Calculated properties

## B2Ba2MgO6 (R-3m)
r2SCAN+rVV10 results
density: 5.13 g/cm³
energy above competing phases: -54 meV/atom
cohesive energy: 6.35 eV/atom

## potassium calcium tin iodide (K2CaSnI6) (P2_1/m)
r2SCAN results
energy of formation: -1.37 eV/atom

## potassium cobalt oxide (K2Co2O5) (Cmce)
r2SCAN+U results
shear modulus: 15 GPa
Young's modulus: 39 GPa

## Al2Mg2SbSe5 (P-3m1)
r2SCAN+rVV10 results
remark: the crystal is unstable
energy to give off solid Se: 1.18 eV per atom